Calculated properties

When O<sub>6</sub>Ru<sub>2</sub>SnSr (P4/mmm, no. 123) (pressurized to 8 GPa) is calculated with DFT-LDA, the electronic DOS in a window of about ±0.2 eV centered on the Fermi energy is 0.872 states/eV per atom.
We ran WC on WTa3N4 (P-3m1) and found that its electronic DOS in a window of about ±0.2 eV centered on the Fermi energy is 0.237 states/eV per atom.
We ran DFT (PBE) on CuHg<sub>3</sub>S<sub>4</sub> (Pmm2, no. 25) ((010) in-plane biaxial strain of -1%) and found that its electronic DOS in a window of about ±0.2 eV centered on the Fermi energy is 0.390 states/eV per atom.
When GeAs2S2Te2 (I-4m2) is calculated with DFT (r2SCAN) (remark: doubtful), the electronic DOS in a window of about ±0.2 eV centered on the Fermi energy is 0.280 states/eV per atom.
When CoFeMnNi<sub>5</sub> (Pmm2, no. 25) (+3.6% (001) biaxial strain, out-of-plane dimension fixed) is calculated with DFT (PBE), the electronic DOS in a window of about ±0.2 eV centered on the Fermi energy is 0.730 states/eV per atom, the spin polarization near the Fermi level is -37.78 % and the largest local spin magnetic moment μ<sub>spin</sub> is 3.233 μ_B.
When Au<sub>7</sub>Fe (Im-3m, no. 229) is calculated with revPBE, the electronic DOS in a window of about ±0.2 eV centered on the Fermi energy is 0.820 states/eV per atom, the spin polarization near the Fermi level is -54.73 % and the largest local spin magnetic moment μ<sub>spin</sub> is 3.092 μ_B.
When Pb2GaVO6 (P4/mmm) is calculated with vdW-DF-cx (remark: doubtful: the k-mesh, or the interpolation on it, may be too coarse), the electronic DOS in a window of about ±0.2 eV centered on the Fermi energy is 0.054 states/eV per atom.
When a two-dimensional structure of Mo<sub>2</sub>NbS<sub>5</sub>Se<sub>3</sub>W (biaxial strain ε<sub>∥</sub> = -2%) is calculated with GFN1-xTB (tight binding), the electronic DOS in a window of about ±0.2 eV centered on the Fermi energy is 0.589 states/eV per atom, the E<sub>strained</sub> − E<sub>unstrained</sub> is 7.510 meV per atom and the mean in-plane stress (σ<sub>xx</sub> + σ<sub>yy</sub>)/2 (negative in compression) is -1.990 N/m.